Calculated properties

## cubic ordered Hf0.75Zr0.25C (Pm-3m, cubic)
r2SCAN results
remark: metallic, and in good metals electrons carry most of the heat
electronic thermal conductivity by Wiedemann Franz at 300 K: 46 W/(m K)
bulk over shear modulus: 1.28
longitudinal sound speed: 6.67 km/s
transverse sound speed: 4.13 km/s
mean sound speed: 4.55 km/s
Debye temperature: 582 K
minimum lattice thermal conductivity: 1.5 W/(m K)

## tetragonal ScPd6Sb (P4/mmm, tetragonal)
r2SCAN results
remark: metallic, and in good metals electrons carry most of the heat
electronic thermal conductivity by Wiedemann Franz at 300 K: 21 W/(m K)
bulk over shear modulus: 2.82
longitudinal sound speed: 4.77 km/s
transverse sound speed: 2.34 km/s
mean sound speed: 2.63 km/s
Debye temperature: 311 K
minimum lattice thermal conductivity: 0.83 W/(m K)

## hexagonal Ru3Rh (P63/mmc, hexagonal)
r2SCAN results
remark: metallic, and in good metals electrons carry most of the heat
electronic thermal conductivity by Wiedemann Franz at 300 K: 81 W/(m K)
bulk over shear modulus: 1.83
longitudinal sound speed: 6.74 km/s
transverse sound speed: 3.79 km/s
mean sound speed: 4.22 km/s
Debye temperature: 527 K
minimum lattice thermal conductivity: 1.4 W/(m K)

## tetragonal Ti5VAu2 (P-4m2, tetragonal)
r2SCAN results
remark: metallic, and in good metals electrons carry most of the heat
electronic thermal conductivity by Wiedemann Franz at 300 K: 19 W/(m K)
bulk over shear modulus: 1.83
longitudinal sound speed: 5.34 km/s
transverse sound speed: 3.00 km/s
mean sound speed: 3.34 km/s
Debye temperature: 393 K
minimum lattice thermal conductivity: 0.99 W/(m K)

## tetragonal Y3Ru2Zn (P4/mmm, tetragonal)
r2SCAN results
remark: metallic, and in good metals electrons carry most of the heat
electronic thermal conductivity by Wiedemann Franz at 300 K: 43 W/(m K)
bulk over shear modulus: 2.19
longitudinal sound speed: 4.51 km/s
transverse sound speed: 2.40 km/s
mean sound speed: 2.68 km/s
Debye temperature: 291 K
minimum lattice thermal conductivity: 0.69 W/(m K)

## rhombohedral Y2Rh3Ge (R-3m, rhombohedral)
r2SCAN results
remark: metallic, and in good metals electrons carry most of the heat
electronic thermal conductivity by Wiedemann Franz at 300 K: 27 W/(m K)
bulk over shear modulus: 2.71
longitudinal sound speed: 5.02 km/s
transverse sound speed: 2.50 km/s
mean sound speed: 2.80 km/s
Debye temperature: 320 K
minimum lattice thermal conductivity: 0.82 W/(m K)

## Zr6GaAl (P-6m2)
r2SCAN results
remark: metallic, and in good metals electrons carry most of the heat
electronic thermal conductivity by Wiedemann Franz at 300 K: 12 W/(m K)
bulk over shear modulus: 2.22
longitudinal sound speed: 5.06 km/s
transverse sound speed: 2.68 km/s
mean sound speed: 3.00 km/s
Debye temperature: 324 K
minimum lattice thermal conductivity: 0.77 W/(m K)

## tetragonal Mg3Pt2Ag (P4/mmm, tetragonal)
r2SCAN results
remark: metallic, and in good metals electrons carry most of the heat
electronic thermal conductivity by Wiedemann Franz at 300 K: 160 W/(m K)
bulk over shear modulus: 2.30
longitudinal sound speed: 4.08 km/s
transverse sound speed: 2.14 km/s
mean sound speed: 2.39 km/s
Debye temperature: 281 K
minimum lattice thermal conductivity: 0.72 W/(m K)

## Sr2Ag3In (Cm)
r2SCAN results
remark: metallic, and in good metals electrons carry most of the heat
electronic thermal conductivity by Wiedemann Franz at 300 K: 16 W/(m K)
bulk over shear modulus: 3.22
longitudinal sound speed: 3.11 km/s
transverse sound speed: 1.46 km/s
mean sound speed: 1.64 km/s
Debye temperature: 164 K
minimum lattice thermal conductivity: 0.38 W/(m K)

## DyAl2 (Fd-3m)
r2SCAN results
remark: metallic, and in good metals electrons carry most of the heat
electronic thermal conductivity by Wiedemann Franz at 300 K: 19 W/(m K)
bulk over shear modulus: 1.30
longitudinal sound speed: 5.43 km/s
transverse sound speed: 3.35 km/s
mean sound speed: 3.69 km/s
Debye temperature: 405 K
minimum lattice thermal conductivity: 0.92 W/(m K)

## tetragonal Co3ZnAl2 (P4/mmm, tetragonal)
r2SCAN results
remark: metallic, and in good metals electrons carry most of the heat
electronic thermal conductivity by Wiedemann Franz at 300 K: 160 W/(m K)
bulk over shear modulus: 1.28
longitudinal sound speed: 6.51 km/s
transverse sound speed: 4.03 km/s
mean sound speed: 4.45 km/s
Debye temperature: 588 K
minimum lattice thermal conductivity: 1.6 W/(m K)

## SrCu2Si (P63/mmc)
r2SCAN results
remark: metallic, and in good metals electrons carry most of the heat
electronic thermal conductivity by Wiedemann Franz at 300 K: 48 W/(m K)
bulk over shear modulus: 1.95
longitudinal sound speed: 4.80 km/s
transverse sound speed: 2.65 km/s
mean sound speed: 2.95 km/s
Debye temperature: 327 K
minimum lattice thermal conductivity: 0.78 W/(m K)